DFT (PBEsol) run on Li2CaHfF8 (I-4), O substituting for F (next to 1 Hf and 1 Li), 1 in 32 finished: substitution energy = 3.94 eV
DFT (PBEsol) run on Mn2FeSn3 (Cmmm), Zn substituting for Sn (site 1 of 2), 1 in 18 finished: substitution energy = 1.06 eV
DFT (PBEsol) run on Ca4IrO6 (R-3c), C replacing O, 1 in 24 finished: substitution energy = 5.58 eV
r2SCAN meta-GGA run on Nb4C2SiGe (P-6m2), P replacing C, 1 in 8 finished: substitution energy = 0.73 eV
PET-MAD-S 1.6 (machine-learned potential) run on PtAg2Cu3 (Pmmm), Li replacing Ag, 1 in 12 finished: substitution energy = -0.94 eV
MACE-MPA-0 (machine-learned potential) run on strontium orthostannate (Sr2SnO4) (P42/ncm), P replacing Sn, 1 in 4 (remark: doubtful) finished: substitution energy = 0.23 eV
SevenNet-l3i5 (machine-learned potential) run on Ba4Ta2O9 (P63/m), Ru replacing Ta, 1 in 4 finished: substitution energy = 7.41 eV
r2SCAN meta-GGA run on Mg3Ta6O11 (P-3m1), Br substituting for O (next to 4 Ta), 1 in 22 finished: substitution energy = 7.77 eV
r2SCAN+rVV10 run on silver aluminum telluride (AgAlTe2) (I-42d), Cr replacing Ag, 1 in 8 finished: substitution energy = 0.47 eV
r2SCAN meta-GGA run on CdGa5Al5O16 (Cm), Zn substituting for Ga (site 3 of 4), 1 in 5 finished: substitution energy = 2.97 eV
r2SCAN meta-GGA run on V3W3Mo (P-1), Re replacing Mo, 1 in 4 finished: substitution energy = -0.70 eV
r2SCAN+rVV10 run on NiAu2 (I4/mmm), Pt replacing Au, 1 in 18 (remark: doubtful: it includes the strain energy of another functional's geometry) finished: substitution energy = -0.20 eV